adsorbed Ta6 cluster on an α-cristobalite SiO₂(101) slab with areal densities of 2.4 nm⁻² for OSi(CH3)3 and 2.4 nm⁻² for OH, lowest form found, unreacted with the surface
functional: rev-vdW-DF2
remark: the same calculation in r2SCAN+rVV10 missed its lab check; may include a change of the surface itself; an atom lies within the surface; rests on an intact structure that is metastable against reacting with the surface
formation energy per atom relative to the bulk metal: 3.00 eV
per-atom atomisation energy of the adsorbed cluster into gas-phase atoms, leaving the clean slab: 5.25 eV
dissociation energy into adsorbed 4-atom and 2-atom clusters: 6.44 eV
dissociation energy into adsorbed 3-atom and 3-atom clusters: 7.05 eV